Relaxed structures from a DFT study of Be on Ga's site next to Mn on Ga's site in GaN (P63mc)

They can include metastable forms, forms that only their symmetry keeps from distorting, and reference structures, such as a clean host or a free molecule. Many lattices were held, and may come from another functional. Learned potentials proposed many of the starting structures, and made any amorphous part.

A supercell with the defect (1 Be, 76 Ga, 1 Mn and 78 N atoms, charge -1, net moment 4 μB), relaxed in HSE06:
156
Lattice="11.1438 -2.7574 5.1846 -1.592 -8.2721 10.3692 6.3679 -5.5148 -10.3692" pbc="T T T"
N 7.959 -6.436 -8.412
Ga 6.366 -7.353 -7.772
N 6.363 -7.351 -5.817
N 9.55 -7.35 -5.82
N 12.74 -7.346 -5.82
N 4.775 -4.602 -5.818
Ga 6.367 -9.187 -5.173
Ga 4.769 -6.438 -5.164
Ga 7.955 -6.437 -5.169
Ga 11.144 -6.432 -5.184
N 6.367 -9.181 -3.221
N 9.552 -9.191 -3.236
N 12.735 -9.191 -3.234
N 15.917 -9.193 -3.228
N 4.81 -6.415 -3.207
N 7.958 -6.437 -3.218
N 11.144 -6.433 -3.228
N 3.194 -3.684 -3.221
N 6.365 -3.677 -3.219
Ga 4.775 -10.117 -2.596
Ga 7.955 -10.105 -2.591
Ga 11.141 -10.111 -2.596
Ga 14.324 -10.112 -2.588
Ga 9.548 -7.353 -2.587
Ga 12.737 -7.352 -2.591
Ga 15.919 -7.355 -2.588
Ga 7.958 -4.597 -2.585
Ga 6.358 -7.342 -2.522
Ga 4.781 -4.611 -2.523
N 6.372 -12.875 -0.638
N 4.786 -10.118 -0.642
N 7.946 -10.098 -0.636
N 11.135 -10.112 -0.643
N 14.321 -10.114 -0.631
N 12.733 -7.35 -0.637
N 3.321 -7.277 -0.615
N 6.286 -7.296 -0.587
N 9.537 -7.348 -0.634
N 4.785 -4.698 -0.588
N 7.965 -4.592 -0.636
N 11.146 -4.593 -0.639
N 3.191 -1.857 -0.635
Ga 11.139 -11.95 -0.002
Ga 14.32 -11.959 0.013
Ga 4.781 -11.946 -0.001
Ga 7.953 -11.938 0
Ga 9.542 -9.187 0.001
Ga 12.724 -9.191 0.013
Ga 3.222 -9.148 -0.024
Ga 6.346 -9.138 -0.004
Be 4.811 -6.416 0.01
Ga 7.91 -6.435 0
Ga 11.133 -6.433 0.001
Ga 14.331 -6.437 0.011
Ga 3.222 -3.724 -0.004
Ga 6.341 -3.719 -0.001
Ga 9.548 -3.677 0
Ga 1.602 -0.931 0.001
N 4.781 -6.432 1.84
N 3.187 -9.186 1.937
N 1.601 -6.434 1.936
N 9.549 -14.707 1.956
N 4.774 -11.953 1.956
N 11.138 -11.952 1.952
N 14.323 -12.002 1.953
N 7.955 -11.949 1.957
N 6.363 -9.193 1.955
N 9.537 -9.192 1.955
N 12.69 -9.17 1.951
N 7.962 -6.43 1.958
N 11.137 -6.422 1.954
N 3.183 -3.676 1.956
N 6.369 -3.678 1.958
N 9.553 -3.673 1.955
Ga 3.225 -7.33 2.54
Ga 6.336 -7.333 2.544
Ga 4.777 -4.635 2.545
Ga 6.366 -12.87 2.597
Ga 9.549 -12.868 2.591
Ga 12.735 -12.874 2.588
Ga 4.775 -10.108 2.584
Ga 7.949 -10.105 2.59
Ga 11.138 -10.106 2.587
Ga 9.546 -7.351 2.587
Ga 12.73 -7.352 2.588
Ga 1.596 -4.597 2.583
Ga 7.959 -4.596 2.588
Ga 11.144 -4.591 2.592
Ga 3.184 -1.846 2.592
Ga 6.363 -1.849 2.591
Mn 14.367 -10.089 2.653
N 14.33 -15.623 4.547
N 9.557 -12.864 4.548
N 12.754 -12.851 4.546
N 1.597 -10.113 4.542
N 4.777 -10.115 4.544
N 7.968 -10.109 4.548
N 11.169 -10.104 4.546
N 6.365 -7.351 4.526
N 9.555 -7.352 4.546
N 3.19 -7.35 4.521
N 12.737 -7.343 4.542
N 1.589 -4.593 4.543
N 4.778 -4.598 4.527
N 7.963 -4.594 4.547
N 11.145 -4.593 4.548
N 6.367 -12.869 4.553
Ga 12.744 -14.693 5.183
Ga 4.771 -11.952 5.198
Ga 7.961 -11.947 5.185
Ga 11.157 -11.941 5.179
Ga 3.188 -9.184 5.174
Ga 6.37 -9.186 5.172
Ga 9.569 -9.19 5.18
Ga 12.795 -9.181 5.159
Ga 1.601 -6.435 5.172
Ga 4.778 -6.433 5.171
Ga 7.956 -6.437 5.173
Ga 11.15 -6.434 5.182
Ga 3.189 -3.68 5.174
Ga 6.365 -3.677 5.175
Ga 9.553 -3.675 5.185
N 12.738 -14.704 7.139
N 7.961 -11.948 7.139
N 11.146 -11.949 7.136
N 3.186 -9.19 7.133
N 6.369 -9.191 7.132
N 9.557 -9.191 7.137
N 1.595 -6.432 7.133
N 4.776 -6.434 7.131
N 7.958 -6.435 7.135
N 11.143 -6.433 7.139
Ga 9.554 -12.866 7.777
Ga 12.745 -12.861 7.768
Ga 1.598 -10.12 7.78
Ga 4.776 -10.113 7.779
Ga 7.962 -10.109 7.774
Ga 11.157 -10.108 7.765
Ga 0.007 -7.359 7.775
Ga 3.184 -7.353 7.774
Ga 6.366 -7.354 7.773
Ga 9.552 -7.352 7.776
N 4.771 -10.126 9.733
N 7.961 -10.108 9.729
N 11.149 -10.111 9.723
N 3.177 -7.354 9.73
N 6.36 -7.36 9.726
N 9.553 -7.352 9.731
Ga 11.149 -11.95 10.366
Ga 3.183 -9.199 10.368
Ga 6.36 -9.202 10.37
Ga 9.556 -9.192 10.367
N 11.151 -11.954 12.322
N 6.359 -9.203 12.325
N 9.562 -9.205 12.321
Ga 7.96 -10.108 12.959
